DFT results

Calculations on Ca2ZnO3 in C2/m, #12 with DFT-r2SCAN yield a min. optical phonon freq. at Γ (imag. as negative) of 91.68 1/cm.
Calculations on WMoO4 in Cmmm with DFT-PBEsol yield an aggregate compressional wave velocity V_P of 7.556 km s⁻¹, a polycrystalline shear wave velocity of 4.149 km s⁻¹ and a θ_D^el of 621.6 K.
With PET-MAD-S 1.6 (machine-learned potential), we obtain for MgAgBi in P4/nmm, #129 a min. optical phonon freq. at Γ (imag. as negative) of 25.38 1/cm.
Calculations on CaLaRhNi in Amm2 with DFT-r2SCAN (remark: without LO-TO splitting) yield a highest optical phonon frequency at Γ of 199 1/cm.